Simulation summary

Ba5Ga6O14 [No. 36] | DFT-HSE06 | theoretical band gap: 4.57 eV